DFT results

According to PBE+D3(BJ), a neutral P vacancy in AlBNP [P-6m2] (48-atom cell) has a mean outward NN displacement Δr around the defect of -0.307 Å and a maximum atomic displacement in the host lattice of 0.307 Å.
At the LDA level, a neutral Si-on-Ti antisite (Si_{Ti}) in N2OSiTi [P1] (calculated in a cell of 30 atoms) shows a mean outward NN displacement Δr around the defect of -0.149 Å and a maximum atomic displacement in the host lattice of 0.239 Å.
According to PBE, a neutral Hf-on-Zr antisite (site 1 of 2) in HfZr4N5 [R-3m] (30-atom cell) has a mean outward NN displacement Δr around the defect of -0.037 Å and a maximum atomic displacement in the host lattice of 0.039 Å.
According to r2SCAN, a neutral O vacancy (V_{O}) (site 2 of 6) in BiMg2O12Sb3 [Cmm2] (calculated in a cell of 36 atoms) has a mean outward NN displacement Δr around the defect of 0.026 Å and a maximum atomic displacement in the host lattice of 0.262 Å.
According to PBEsol, a neutral Ga-on-As antisite in Al2GaP2As [Imm2] (30-atom cell) has a mean outward NN displacement Δr around the defect of 0.020 Å and a maximum atomic displacement in the host lattice of 0.126 Å.
According to PBEsol, a neutral Pb vacancy (8-fold site) in Pd3Pb2S2 [R-3m] (28-atom cell) has a mean outward NN displacement Δr around the defect of 0.001 Å and a maximum atomic displacement in the host lattice of 0.043 Å.
At the PBE+D3(BJ) level, a neutral Se vacancy (V_{Se}) (site 1 of 3) in NbSSe3W [P3m1] (calculated in a cell of 24 atoms) shows a mean outward NN displacement Δr around the defect of -0.071 Å and a maximum atomic displacement in the host lattice of 0.089 Å.
According to PBEsol, a neutral Ta vacancy (V_{Ta}) in AlBa2O6Ta [P4/mmm] (calculated in a cell of 40 atoms) has a mean outward NN displacement Δr around the defect of 0.211 Å and a maximum atomic displacement in the host lattice of 0.448 Å.